formula, symmetry, system, theory, result
ZrTiSe3Te, Cm, at 3 GPa, PBEsol+DMFT, long-time d-shell moment in the paramagnet (maximum over sites) 0.075 μ_B; largest equal-time local magnetic moment of any d shell 1.500 μ_B; quasiparticle mass enhancement factor m*/m_b 1.075
Na2ZnSnCl6, "R3, No. 146", -, DFT (PBEsol), c33 42.49 GPa; c44 11.67 GPa; Poisson's ratio (Hill) 0.360; longitudinal wave speed c_L in a polycrystal 3.859 km/s; transverse wave speed c_T in a polycrystalline solid 1.802 km/s; Debye temperature derived from elastic moduli 208.5 K